Computed values

compound & space group & theory & result \\
\hline
LaPd$_2$Pt$_3$ & #191 & r2SCAN & electrons per atom (filled shells, Pt 5d) 9.0; band centre from the Fermi level (filled shells, Pt 5d) -3.26 eV \\
Zr$_3$Ni$_8$In & #160 & r2SCAN & electrons per atom (filled shells, Zr 4d) 3.2; band centre from the Fermi level (filled shells, Zr 4d) -2.77 eV; electrons per atom (filled shells, Ni 3d) 8.8; band centre from the Fermi level (filled shells, Ni 3d) -2.19 eV; electrons per atom (filled shells, In 5s) 1.2; band centre from the Fermi level (filled shells, In 5s) -6.79 eV \\
Pa2GeSbH2 & P-3m1 & r2SCAN & electrons per atom (filled shells, Pa 6d) 3.0; electrons per atom (filled shells, Pa 5f) 1.6; band centre from the valence band top (filled shells, Pa 5f) -1.27 eV; electrons per atom (filled shells, Ge 4s) 1.2; band centre from the valence band top (filled shells, Ge 4s) -8.12 eV; electrons per atom (filled shells, Ge 4p) 2.6 \\
YNiSn & #189 & r2SCAN & electrons per atom (filled shells, Y 4d) 2.2; band centre from the Fermi level (filled shells, Y 4d) -2.30 eV; electrons per atom (filled shells, Ni 3d) 8.9; band centre from the Fermi level (filled shells, Ni 3d) -1.81 eV; electrons per atom (filled shells, Sn 5s) 1.3; band centre from the Fermi level (filled shells, Sn 5s) -7.89 eV \\
Rb$_3$CuHg$_2$F$_9$ & #12 & r2SCAN+U & electrons per atom (filled shells, Rb 4p) 6.0; band centre from the valence band top (filled shells, Rb 4p) -8.89 eV; electrons per atom (filled shells, Cu 3d) 9.1; band centre from the valence band top (filled shells, Cu 3d) -3.23 eV; electrons per atom (filled shells, Hg 5d) 9.9; band centre from the valence band top (filled shells, Hg 5d) -4.70 eV \\
MnNi4Pt4 & I4/mmm & r2SCAN & electrons per atom (filled shells, Mn 3d) 5.6; band centre from the Fermi level (filled shells, Mn 3d) -2.64 eV; electrons per atom (filled shells, Ni 3d) 8.7; band centre from the Fermi level (filled shells, Ni 3d) -2.02 eV; electrons per atom (filled shells, Pt 5d) 9.0; band centre from the Fermi level (filled shells, Pt 5d) -3.52 eV \\
Na$_2$BaCuF$_8$ & #2 & r2SCAN & electrons per atom (filled shells, Ba 5p) 5.9; band centre from the valence band top (filled shells, Ba 5p) -9.04 eV; electrons per atom (filled shells, Cu 3d) 8.7; band centre from the valence band top (filled shells, Cu 3d) -3.19 eV; electrons per atom (filled shells, F 2p) 5.6; band centre from the valence band top (filled shells, F 2p) -1.94 eV \\
Mg$_6$Ga$_5$Sn & #71 & r2SCAN & electrons per atom (filled shells, Ga 4s) 1.5; band centre from the Fermi level (filled shells, Ga 4s) -6.00 eV; electrons per atom (filled shells, Ga 4p) 2.8; band centre from the Fermi level (filled shells, Ga 4p) -3.10 eV; electrons per atom (filled shells, Sn 5s) 1.6; band centre from the Fermi level (filled shells, Sn 5s) -7.39 eV \\